Simulation summary

When W4Al3 (I4/mmm, no. 139) is calculated with r²SCAN, the room-temperature resistivity is 63.8 μΩ·cm.